Calculated properties

Task: estimate the PET-OMat-S (machine-learned potential) result for O3-NaScO2 (+6.75% shear strain between [0001] and [1-100]).
Answer: energy relative to the unstrained cell 8.127 meV/atom and shear stress 3.407 GPa

Task: estimate the PET-MAD-S 1.6 (machine-learned potential) result for trigonal ordered In0.5Ga0.5As (space group P3m1, no. 156) (+0.8% biaxial strain in the (10-10) plane).
Answer: energy relative to the unstrained cell 1.364 meV/atom and mean in-plane stress, positive in tension 0.996 GPa

Task: estimate the PET-OMat-S+D3(BJ) (machine-learned potential) result for alpha-Zn3P2 (space group P4_2/nmc, no. 137) (+2.4% uniaxial strain along [001]).
Answer: energy relative to the unstrained cell 2.318 meV/atom and uniaxial stress, positive in tension 1.744 GPa

Task: estimate the SevenNet-0 (machine-learned potential) result for rhombohedral Mg2In3 (space group R-3m, no. 166) (-3% biaxial strain in the (11-20) plane).
Answer: energy relative to the unstrained cell 3.934 meV/atom and mean in-plane stress, positive in tension -0.856 GPa

Q: What does DFT (LDA) give for cubic RhNi7 (space group Fm-3m, no. 225) (-1.6% biaxial strain in the (001) plane)?
A: The energy relative to the unstrained cell is 5.550 meV/atom and the mean in-plane stress, positive in tension is -5.386 GPa.

Task: estimate the DFT-r2SCAN result for orthorhombic RuIrO4 (space group Cmmm, no. 65) (+3% uniaxial strain along [010]) (remark: doubtful).
Answer: energy relative to the unstrained cell 11.93 meV/atom

Task: estimate the DFT-PBEsol result for bronze-phase TiO2 (+0.5% uniaxial strain along [100]).
Answer: energy relative to the unstrained cell 0.155 meV/atom and uniaxial stress, positive in tension 1.010 GPa

Task: estimate the PET-OMAD-S+D3(BJ) (machine-learned potential) result for monoclinic TiSeS4 (space group P2/m, no. 10) (-3.6% biaxial strain in the (100) plane, other dimensions held) (remark: doubtful: it relaxed to a cell whose proportions differ from the given one's by over 8%).
Answer: energy relative to the unstrained cell 28.65 meV/atom and mean in-plane stress, positive in tension -7.551 GPa

Q: What does DFT-PBEsol give for cubic TaCo (space group Pm-3m, no. 221) (-1% biaxial strain in the (001) plane) (remark: not the ground state)?
A: The energy relative to the unstrained cell is 0.539 meV/atom.

Q: What does GFN1-xTB (tight binding) give for Ga2AlAs3 (space group Cmc21) (-1.5% uniaxial strain along [100], other dimensions held)?
A: The energy relative to the unstrained cell is 1.719 meV/atom and the uniaxial stress, positive in tension is -1.616 GPa.

Task: estimate the DFT-r2SCAN result for rhombohedral Cd5Hg3Se6Te2 (space group R3m, no. 160) (-1.5% uniaxial strain along [1-100]).
Answer: energy relative to the unstrained cell 0.789 meV/atom and uniaxial stress, positive in tension -0.570 GPa

Task: estimate the Stillinger-Weber (force field) result for trigonal ordered Cd0.625Hg0.375S (space group P3m1, no. 156) (-0.8% biaxial strain in the (11-20) plane).
Answer: energy relative to the unstrained cell 1.255 meV/atom and mean in-plane stress, positive in tension -1.010 GPa

Q: What does DFT-PBEsol give for orthorhombic HfCoGe (space group Pnma, no. 62) (-1.2% biaxial strain in the (001) plane)?
A: The energy relative to the unstrained cell is 3.706 meV/atom and the mean in-plane stress, positive in tension is -3.242 GPa.

Task: estimate the optPBE-vdW result for monoclinic Ba4SnGeBi4 (space group Cm, no. 8) (-1.2% biaxial strain in the (010) plane).
Answer: energy relative to the unstrained cell 1.983 meV/atom and mean in-plane stress, positive in tension -0.622 GPa

Task: estimate the DFT-PBEsol result for monoclinic Au2InBi2 (space group P2_1/m, no. 11) (+0.8% biaxial strain in the (100) plane).
Answer: energy relative to the unstrained cell 0.889 meV/atom and mean in-plane stress, positive in tension 0.719 GPa

Q: What does DFT-PBEsol give for orthorhombic TaNb2VN4 (space group Pmm2, no. 25) (+3% biaxial strain in the (001) plane, other dimensions held)?
A: The energy relative to the unstrained cell is 45.87 meV/atom and the mean in-plane stress, positive in tension is 22.88 GPa.